crystal & system & theory & remark & result \\
\hline
a-In-Zn-O (cation ratio In:Zn = 1:1) & In atom (bonded to 5 O and 1 H; to 6 O without the defect; 1.98 Å from the defect) at an O vacancy holding one H (charge +1; as H on metal; the missing O was bonded to 4 In; nearest metals In at 2.1 Å, In at 2.1 Å, In at 2.4 Å, In at 2.5 Å and In at 3.6 Å) & r2SCAN meta-GGA & not checked against measurements; a learned potential made the glass; without the cell's charged background, about 0.2 eV higher per unit of positive charge; with the core hole its sign may differ & initial-state contribution to the In 1s binding energy shift from the average over In atoms in the defect-free film 0.43 eV; initial-state In 1s core-level binding energy shift relative to the same atom in the defect-free structure 0.41 eV \\
Rh(hfac) adsorbed on Rh(211) & hfac: hexafluoroacetylacetonate & rev-vdW-DF2 & this method missed its lab check & formation energy (reference states: Rh(s), H$_{2}$O(g), CH$_{4}$(g), HF(g), H$_{2}$(g)) 8.38 eV \\
gaseous Ta2Cl10 & from the crystal with space group C2/m, 3 formula units per primitive cell & rev-vdW-DF2 & - & permanent dipole moment 0.00 D; lowest harmonic frequency ω$_{min}$ 44 cm-1; mean Ta–Cl bond distance 2.383 Å \\
the reaction CN* → C* + N* on Si-terminated Mo5Si3(110) & - & RPBE//rev-vdW-DF2 & not checked against measurements & ΔE$_{rxn}$ (species adsorbed separately) 0.29 eV \\
wurtzite ZnS with Mg on 8.33% of the cation sites & stress-free, one quasi-random Zn44Mg4S48 cell, single domain & DFT-LDA & not checked against measurements & elastic stiffness C$_{11}$ 131 GPa; elastic stiffness C$_{12}$ 64 GPa; elastic stiffness C$_{13}$ 51 GPa; elastic stiffness C$_{33}$ 155 GPa; elastic stiffness C$_{44}$ 29 GPa \\
amorphous InGaZnO$_{4}$ quenched at 3 K/ps & O atom (bonded to 3 In and 1 Ga at 1.85 to 2.30 Å), defect-free quenched configuration #8 & r2SCAN meta-GGA & such values missed their lab check; a learned potential made the glass & ¹⁷O NMR quadrupolar coupling parameter C_Q -3.19 MHz; η (EFG) 0.10 \\
β-Si3N4(0001) with 6.0 NH2 and 6.0 NH per nm² & etch step (*N)2(*NH)ZrF + HF(g) + H2O(g) → (*N)2ZrF2···*NH2 + H2O(g) (HF adding across the Zr-N back bond (to *NH), with H2O as the proton's relay; Zr in place of the reacting Si atom; the site also has a dative bond to *NH), 1.50 nm² cell & transition-state theory on HSE06-D3(BJ)//r2SCAN+rVV10 & r2SCAN+rVV10 missed its lab check on barriers & base-10 logarithm of the first-order rate constant in s⁻¹ for reaction of the adsorbed reactant at 25 °C 6.8; base-10 logarithm of the first-order rate constant in s⁻¹ for reaction of the adsorbed reactant at 250 °C 9.4; base-10 logarithm of the first-order rate constant in s⁻¹ for reaction of the adsorbed reactant at 600 °C 10.7 \\
pair of neutral B and Kr atoms in vacuum & lowest-energy state found, with respect to the isolated atoms & scalar-relativistic r2SCAN & not checked against measurements & interatomic potential energy U(r) at r = 1.5 Å 5.693 eV; interatomic potential energy U(r) at r = 1.6 Å 3.946 eV; interatomic potential energy U(r) at r = 1.8 Å 1.982 eV; interatomic potential energy U(r) at r = 2 Å 1.019 eV; interatomic potential energy U(r) at r = 2.2 Å 0.511 eV; interatomic potential energy U(r) at r = 2.4 Å 0.241 eV \\